Within transition-state theory on r2SCAN+rVV10, the reaction O-H* + RuO4 → O-RuO3(OH)* at a full inhibitor layer of butanoic acid (bound by nPrCOOH + OH* → C4H7O2* + H2O; 3.4 per nm²) on a-SiO2 (4.1 OH/nm²) (surface cell area 1.45 nm², p = 10 Pa) (remark: not checked against measurements; an unconfirmed saddle; one patch of a glass that a learned potential made; the slab has a lower form; with estimated vibrations) is found to have a log10 of the attempt frequency for reaction from the adsorbed state in s⁻¹ at 250 °C of 11.2 and a log k (base 10, k in s⁻¹) for the surface reaction from the adsorbed state at 250 °C of -6.6.
The reaction Hf(NMe2)4 → Hf(NMe2)3* + NMe2* (Hf(NMe2)4 = tetrakis(dimethylamido)hafnium) at a full inhibitor layer of butanethiol (bound by BuSH → C4H9* + S* + ½ H2; 2.7 per nm²) on clean tungsten (110) surface (surface cell area 1.48 nm², p = 10 Pa) was studied in transition-state theory on r2SCAN+rVV10 (remark: not checked against measurements; the inhibitors move aside, over an unknown barrier; with estimated vibrations), where its log10 of the attempt frequency for reaction from the adsorbed state in s⁻¹ at 250 °C equals 8.2 and its log k (base 10, k in s⁻¹) for the surface reaction from the adsorbed state at 250 °C equals -8.0.
The reaction N-H* + Ru(PhEt)(Et-chd) → N-Ru(Et-chd)(PhEt·H)* (Ru(PhEt)(Et-chd) = (1-ethyl-1,4-cyclohexadiene)(ethylbenzene)ruthenium) at a full inhibitor layer of acetic acid (bound by AcOH + NH2* → C2H3O2* + NH3; 4.3 per nm²), less one molecule per cell, on a-Si3N4 with 4.3 NH2/nm² and 4.3 NH/nm² (surface cell area 1.16 nm², p = 10 Pa) was studied in transition-state theory on r2SCAN+rVV10 (remark: not checked against measurements; a spectator ligand has slipped on or left its metal; an unconfirmed saddle; crowded by its periodic images; its edge-sharing tetrahedra may be unusually reactive; one patch of a glass that a learned potential made; the slab has a lower form; with estimated vibrations), where its log10 of the attempt frequency for reaction from the adsorbed state in s⁻¹ at 250 °C equals 12.6 and its log k (base 10, k in s⁻¹) for the surface reaction from the adsorbed state at 250 °C equals -12.8.
The reaction [C5H6O2]H* + Ru(dmpd)2 → [C5H6O2]Ru(dmpd)* + Hdmpd (Ru(dmpd)2 = bis(2,4-dimethylpentadienyl)ruthenium) at a full inhibitor layer of acetylacetone (enol) (bound by Hacac → C5H7O2* + ½ H2; 2.5 per nm²) on clean ruthenium (0001) surface (surface cell area 1.57 nm², p = 10 Pa) was studied in transition-state theory on r2SCAN+rVV10 (remark: not checked against measurements; with estimated vibrations), where its log10 of the attempt frequency for reaction from the adsorbed state in s⁻¹ at 250 °C equals 12.3 and its log k (base 10, k in s⁻¹) for the surface reaction from the adsorbed state at 250 °C equals -6.2.
Within transition-state theory on r2SCAN+rVV10, the reaction BuSH → SH* + C4H9* (BuSH = butanethiol) on bare Cu(100) (1.01 nm² cell, gas at 10 Pa) (remark: this method missed its lab check on sticking probabilities; with estimated vibrations) is found to have a log10 of the attempt frequency for reaction from the adsorbed state in s⁻¹ at 250 °C of 13.1 and a log k (base 10, k in s⁻¹) for the surface reaction from the adsorbed state at 250 °C of 5.3.
Within transition-state theory on r2SCAN+rVV10, the reaction [C4H9O3P]H* + HfCl4 → [C4H9O3P]HfCl3* + HCl at a full inhibitor layer of butylphosphonic acid (bound by BuPO3H2 + OH* → PC4H10O3* + H2O; 3.3 per nm²), less one molecule per cell, on amorphous HfO2 with 6.7 OH per nm² (1.19 nm² cell, gas at 10 Pa) (remark: not checked against measurements; one patch of a glass that a learned potential made; the reference layer relaxed to a lower form; with estimated vibrations) is found to have a log10 of the attempt frequency for reaction from the adsorbed state in s⁻¹ at 250 °C of 13.1 and a log k (base 10, k in s⁻¹) for the surface reaction from the adsorbed state at 250 °C of 4.5.